r2SCAN gives an extra antimony atom in CH<sub>2</sub>-bridged organosilicate glass (SiCOH) with a CH<sub>2</sub> bridge fraction of 0.25 (net charge +1, mean of per-cell minimum-energy sites) (remark: this method missed its lab check; the glass is a bond-switching model) a nearest-neighbor distance of Sb of 1.71 Å.
r2SCAN gives Sb substituting for Si at an undissociated screw dislocation in cubic silicon (Si) [Fd-3m, no. 227] (Burgers vector 1/2⟨110⟩, line along ⟨110⟩, core structure: glide set, reconstructed with a double period, one defect per 15.4 Å of line) a d<sub>NN</sub>(Sb), bulk, q = +1 of 2.56 Å and a Lowdin charge of Sb, bulk defect in charge state +1 of 0.34 e.